Simulation summary

Ir2CaSiGe (I4mm, tetragonal) was studied in GGA-PBEsol, where its DOS near E_F (about ±0.4 eV) equals 0.304 states/eV per atom.

A Ta substitutional on Y in Al3Y2Si2 (C2/m, monoclinic) (1/8 substitution) was studied in r2SCAN+SOC, where its DOS near E_F (about ±0.4 eV) equals 0.269 states/eV per atom.

Neutral Cu on the Ge site in Cu2GeSTe2 (Cm, monoclinic) (supercell of 30 atoms) was studied in GGA-PBEsol, where its DOS near E_F (about ±0.4 eV) equals 0.433 states/eV per atom.

RuCo4Ni3 (P4/mmm, tetragonal) was studied in DFT-LDA, where its DOS near E_F (about ±0.4 eV) equals 1.504 states/eV per atom, its spin polarisation near the Fermi level equals -29.30 % and its maximum local spin moment equals 1.220 μB.